Simulation summary

Crystal & System & Functional & Remark & Result \\
\hline
clean (110) surface of GaAs & Si atom (bonded to N and 3 C) of intact adsorbed SiMe3(NMe2), adsorbed at an areal density of 0.74/nm² & HSE06 ΔSCF on r2SCAN+rVV10 geometries & its lab check passed, but had no case like this & binding energy E$_{b}$ of the silicon 2p3/2 level with respect to the vacuum level of the surface without adsorbates (calibrated to one measured line) 106.27 eV \\
the gas-phase dissociation TeO2F2 → TeO2F + F & - & ωB97M-V//ωB97X-D3(BJ) & not checked against measurements; unsure, as CCSD(T) disagrees & bond dissociation energy at 0 K 3.33 eV \\
Ir(111) with adsorbed CH$_{3}$CCH & - & rev-vdW-DF2 & - & closest C(ads)–Ir(surf) contact 2.03 Å; internal C-H bond length of the adsorbate 1.10 Å; max. C-C bond length (adsorbate) 1.50 Å \\
SiO$_{2}$/Si$_{3}$N$_{4}$ interface & Si atom (bonded to 3 N at 1.80 to 2.12 Å; 3.4 Å from the defect's centre; 6.3 Å into the amorphous Si3N4 from the interface) at an N vacancy (charge -2; spin moment 1 μB; 4.6 Å into the amorphous Si3N4 from the interface) in a stack & PBEsol ΔSCF on HSE06 geometries & atoms' shifts narrowly missed their lab check; one small model of the interface; the mean of any spin-split line; atoms move off their sites; the frozen core made Si's shifts 12% too large in test molecules & Si 2p CLS vs. mean BE inside defect-free a-Si$_{3}$N$_{4}$ -2.34 eV \\
the aqueous cleavage of the Si-F bond of Si(OH)3-F by H3PO4 & 3 further explicit waters, etchant at 1 mol/L, an alternative to the lowest path found, associative path & r2SCAN-D4/SMD//B3LYP-D4 & this method missed its lab check & Gibbs free energy barrier at 25 °C (largest rise from the reactants or any preceding minimum) 62.8 kJ/mol \\
the gas-phase dissociative ionization e⁻ + ZrCl4(PMe3) → ZrCl4⁺ + PMe3 + 2 e⁻ & - & ωB97M-V//ωB97X-D3(BJ) & not checked against measurements & thermochemical onset at 0 K 12.32 eV \\
Si–N bond-breaking reaction between HF and Si(NH$_{2}$)$_{2}$(OH)-NHSiH$_{3}$ (silicon nitride in the cluster approximation) under aqueous conditions & 3 additional explicit H₂O, etchant at 1 mol L⁻¹, alternative pathway (associative) rather than the lowest found & LC-ωPBE-D3(BJ)/SMD//B3LYP-D4 & this method missed its lab check; ωB97M-V's Si-N barriers are far below those from measured etch rates & Gibbs free energy barrier at 25 °C (largest rise from the reactants or any preceding minimum) 52.9 kJ/mol \\
an extra Ru atom in amorphous AlN & charge +3, Fermi level at mid-gap, mean over cells' lowest sites & HSE06 on r2SCAN geometries & not checked against measurements; a learned potential made the glass; charge or spin leaves the guest in some cells & solution energy relative to a free Ru atom -0.87 eV \\